Ca4YSe5 (I4/m, no. 87), P atom occupying a Se lattice site (P_Se) (next to 4 Ca and 2 Y), 1/15 substitution | DFT-r2SCAN | DOS within ~0.4 eV of EF 0.197 states/eV per atom
CaY2HfP4 (P2/m, no. 10) | DFT-HSE06 | DOS within ~0.4 eV of EF 0.091 states/eV per atom
L12 Ni3Al, Pb atom occupying a Ni lattice site (Pb_Ni), 1/24 substitution | DFT-PBEsol | DOS within ~0.4 eV of EF 0.931 states/eV per atom | spin polarisation near the Fermi level -6.89 % | highest spin moment of any atom 0.103 Bohr magnetons
Ru2Pt5AgAl7 (Cm, no. 8) | DFT-r2SCAN (remark: doubtful: the cells may differ in a second way, such as a distortion that only some of them made, so their differences needn't come from the stated change) | DOS within ~0.4 eV of EF 0.575 states/eV per atom
Ca3Ni4In4 (I-43m, no. 217) | HISS | DOS within ~0.4 eV of EF 0.409 states/eV per atom
PtZn2Al (P63/mmc, no. 194), neutral Al-on-Zn antisite (Al_Zn), 32 atoms per supercell | DFT-r2SCAN | DOS within ~0.4 eV of EF 0.198 states/eV per atom
D0c Pt3Al, Pd atom occupying an Al lattice site (Pd_Al), 25% Pd doping | HSE12s | DOS within ~0.4 eV of EF 0.628 states/eV per atom
Sc2MnCo2Al (C2/m, no. 12) | optB86b-vdW | DOS within ~0.4 eV of EF 1.030 states/eV per atom | spin polarisation near the Fermi level -13.31 % | highest spin moment of any atom 2.017 Bohr magnetons
Ta2Si (I4/mcm, no. 140), Re atom occupying a Si lattice site (Re_Si), 1/8 substitution | DFT-r2SCAN | DOS within ~0.4 eV of EF 0.607 states/eV per atom
HfPd3Te7Se (P3m1, no. 156) | BEEF-vdW | DOS within ~0.4 eV of EF 0.453 states/eV per atom
Pt9Sn2Bi (P4/mmm), neutral Sn-on-Pt antisite (site 3 of 4), 24-atom cell | DFT-PBEsol | DOS within ~0.4 eV of EF 0.627 states/eV per atom
Pt6AuSn (P4/mmm) | HISS | DOS within ~0.4 eV of EF 0.658 states/eV per atom
Mg2RhCoSb2 (C2/c, no. 15), Ir atom occupying a Rh lattice site (Ir_Rh), 1/4 substitution | DFT-PBEsol | DOS within ~0.4 eV of EF 0.551 states/eV per atom | spin polarisation near the Fermi level -1.82 % | total spin magnetic moment of the cell 3.619 Bohr magnetons | highest spin moment of any atom 0.833 Bohr magnetons
Zr3NbTe8 (R-3m, no. 166), Ta atom occupying a Nb lattice site (Ta_Nb), 1/4 substitution | r2SCAN+D3(BJ) | DOS within ~0.4 eV of EF 0.411 states/eV per atom
La2Au7Al3 (P2/m, no. 10), Si atom occupying an Al lattice site (Si_Al) (next to 2 Al and 6 Au), 1/6 substitution | DFT-HSE06 | DOS within ~0.4 eV of EF 0.352 states/eV per atom
Hf2TaNb3N6 (P3m1, no. 156), Pb atom occupying a Hf lattice site (Pb_Hf) (site 1 of 2), 1/8 substitution | r2SCAN+rVV10 (remark: doubtful: the average over energy may be far from the value at the Fermi level itself, and can even change the other way) | DOS within ~0.4 eV of EF 0.271 states/eV per atom